Simulation summary

Task: estimate the rev-vdW-DF2 result for Ge<sub>8</sub>SSe<sub>7</sub> (space group Cm) (uniaxially strained by -1.5% along [010]).
Answer: maximum distance from Se to its first-shell neighbors 2.609 Å and average Poisson strain 0.690 %